Crystal & System & Theory & Remark & Result \\
\hline
a-SiO$_{2}$ with an OH site density of 4.1 sites/nm² & reaction O-[C6H15Si]* + MoO2Cl2 → O-MoOCl2(O[C6H15Si])* at a full inhibitor layer of butyl(dimethylamino)dimethylsilane (bound by SiMe2(nBu)(NMe2) + H* → SiC6H15* + C2H7N; 2.1 per nm²), less one molecule per cell,, cell footprint 1.45 nm² & ωB97M-V//r²SCAN+rVV10 & not checked against measurements; an unconfirmed saddle; one patch of a glass that a learned potential made; the slab has a lower form & TS energy relative to separated reactants 0.88 eV; activation energy E$_{a}$ referenced to the adsorbed state 1.55 eV \\
amorphous Si$_{3}$N$_{4}$ with 4.3×10¹⁴ cm⁻² NH$_{2}$ and 4.3×10¹⁴ cm⁻² NH & reaction N-H* + Hf(MeCp)2Me(OMe) → N-Hf(MeCp)2Me* + MeOH (Hf(MeCp)2Me(OMe) = methoxo(methyl)bis(methylcyclopentadienyl)hafnium) at a full inhibitor layer of butanal (bound by butanal → C4H8O*; 0.9 per nm²), cell footprint 1.16 nm² & HSE06-D3(BJ)//r²SCAN+rVV10 & not checked against measurements; its edge-sharing tetrahedra may be unusually reactive; one patch of a glass that a learned potential made; the slab has a lower form & TS energy relative to separated reactants -0.03 eV; activation energy E$_{a}$ referenced to the adsorbed state 1.18 eV; E$_{TS}$(inhibited) − E$_{TS}$(uninhibited), each at its best site 0.21 eV; energy of the adsorbed products relative to the separated reactants -0.67 eV; E(separated products) − E(separated reactants) -0.21 eV \\
clean Ru(0001) surface & reaction Ru(dmbd)(CO)3 → Ru(dmbd)(CO)2* + CO* (Ru(dmbd)(CO)3 = tricarbonyl(2,3-dimethylbutadiene)ruthenium) at a full inhibitor layer of pyridine (bound by pyridine → pyridine*; 2.5 per nm²), less one molecule per cell,, cell footprint 1.57 nm² & rev-vdW-DF2//r²SCAN+rVV10 & not checked against measurements; an unconfirmed saddle & TS energy relative to separated reactants -3.20 eV; activation energy E$_{a}$ referenced to the adsorbed state 0.03 eV \\
clean W(110) surface & reaction AlEt3 → C6H14Al* + H* (by C-H scission; AlEt3 = triethylaluminium), cell footprint 1.13 nm² & optB88-vdW//r²SCAN+rVV10 & r2SCAN+rVV10 missed its lab check on barriers; a lower path may exist & TS energy relative to separated reactants -1.74 eV \\
a-Al$_{2}$O$_{3}$ with an OH site density of 7.2 sites/nm² & reaction O-H* + HBpin → O-B(pin)* + H2 (HBpin = pinacolborane), cell footprint 1.11 nm² & HSE06-D3(BJ)//r²SCAN+rVV10 & r2SCAN+rVV10 missed its lab check on barriers; a higher saddle may lie on the way; one patch of a glass that a learned potential made; other bonds change too; the slab has a lower form & TS energy relative to separated reactants -0.52 eV \\
bare (100) face of TiN & reaction Mo(NMe2)4 → C8H23MoN4* + H* (by C-H scission, on the surface's metal atoms; Mo(NMe2)4 = tetrakis(dimethylamido)molybdenum) at a full inhibitor layer of acetylacetone (enol) (bound by Hacac → C5H7O2* + ½ H2; 3.4 per nm²), cell footprint 1.78 nm² & optB88-vdW//r²SCAN+rVV10 & not checked against measurements; from a constrained structure, not a true saddle; its electronic state is in doubt & TS energy relative to separated reactants 2.87 eV; activation energy E$_{a}$ referenced to the adsorbed state 3.62 eV; E$_{TS}$(inhibited) − E$_{TS}$(uninhibited), each at its best site 5.55 eV \\